{"formula": "aqueous-phase C6H12NO4⁻", "case": "singlet, protonated at alcohol O ×2; ligand, in any protonation state: bicinate", "xc": "B3LYP-D4/C-PCM with 12 explicit outer waters", "avg. no. of H-bonds donated to outer H₂O": 0.0, "average number of hydrogen bonds accepted from outer-sphere water molecules": 7}
{"formula": "C2H3N(aq)", "case": "singlet; ligand, in any protonation state: acetonitrile", "xc": "B3LYP-D4/C-PCM with 12 explicit outer waters", "avg. no. of H-bonds donated to outer H₂O": 0.0, "average number of hydrogen bonds accepted from outer-sphere water molecules": 1}
{"formula": "C2H3N3(aq)", "case": "singlet, protonated at ring N; ligand, in any protonation state: 1,2,4-triazole", "xc": "B3LYP-D4/C-PCM with 12 explicit outer waters", "avg. no. of H-bonds donated to outer H₂O": 1, "average number of hydrogen bonds accepted from outer-sphere water molecules": 2.7}